DFT results

With r2SCAN+rVV10 with HSE06 band edges, we obtain for orthorhombic Ba₂ZnSb₂ (010) deposited on zinc-blende AlSb (110) a valence offset (film less substrate) of 0.17 eV and a conduction offset (film less substrate) of -0.77 eV.
Calculations on hexagonal InGaO₃ (112̄0) deposited on cubic SrTiO₃ (110) with r2SCAN+rVV10 with HSE06 band edges yield a valence offset (film less substrate) of -0.69 eV and a conduction offset (film less substrate) of -0.73 eV.
Calculations on R-3m Bi2Te2Se(0001) on Pmn21 Ag3AsS4(010) with r2SCAN+rVV10 with HSE06 band edges yield a valence offset (film less substrate) of 0.45 eV.
Calculations on cubic Si (110) deposited on tetragonal ZnGeAs₂ (110) with r2SCAN+rVV10 with HSE06 band edges (remark: not checked against measurements) yield a valence offset (film less substrate) of -0.40 eV and a conduction offset (film less substrate) of -0.31 eV.
With r2SCAN+rVV10 with HSE06 band edges, we obtain for P21 HfZrO4(001) [ferroelectric hafnia (100)] on P-3m1 MgI2(0001) a valence offset (film less substrate) of -2.08 eV and a conduction offset (film less substrate) of -0.50 eV.
Calculations on P4mm BaTiO3(100) on P-4m2 AlInAs2(100) [zincblende (110)] with r2SCAN+rVV10 with HSE06 band edges yield a valence offset (film less substrate) of -2.90 eV and a conduction offset (film less substrate) of -1.01 eV.
Calculations on trigonal SrMg₂As₂ (0001) deposited on orthorhombic BaTiO₃ (010) with r2SCAN+rVV10 with HSE06 band edges yield a valence offset (film less substrate) of 3.09 eV and a conduction offset (film less substrate) of 1.44 eV.
Calculations on trigonal Si₃N₄ (101̄0) deposited on trigonal HfS₂ (0001) with r2SCAN+rVV10 with HSE06 band edges yield a valence offset (film less substrate) of 0.82 eV and a conduction offset (film less substrate) of 5.12 eV.